Calculated properties

According to DD-RSH-CAM, gold at an interstitial site in hexagonal MoSi₂ has a r_min(Au–Si), charge state q = +1 of 2.21 Å and a r_min(Au–Si), charge state q = -1 of 2.22 Å.